DFT results

crystal	symmetry	system	theory	remark	formation energy [eV per atom]
Mg2BiSb3O12	Cmm2, orthorhombic	-	r²SCAN+D3(BJ)	-	-1.86
W4SeS7	R3m, rhombohedral	ultrathin sheet, 1 layer	DFT (r2SCAN)	doubtful: it includes the strain energy of another functional's geometry	-0.88